Crystal  Case  Functional  Remark  Ga 1s binding energy shift without final-state effects, relative to the Ga average in the defect-free film [eV]  Initial-state contribution to the Ga 1s binding energy shift, referenced to the same atom with no defect present [eV]
InGaZnO4 in a low-density amorphous state at 4.75 g/cm³  Ga atom (bonded to 4 O; 3.76 Å from the defect) at an O vacancy holding one H (charge -1; as H on metal; the missing O was bonded to 2 In and 1 Ga; nearest metals Ga at 1.7 Å, In at 1.9 Å, Ga at 3.3 Å, Zn at 3.6 Å and In at 3.7 Å)  DFT-r2SCAN  not checked against measurements; a learned potential made the glass; it may ionize in a larger cell; metals trap two of the electrons, and in HSE06 such forms are almost never as stable as charge +1; without the cell's charged background, about 0.2 eV higher per unit of positive charge; with the core hole its sign may differ  -0.14  -0.18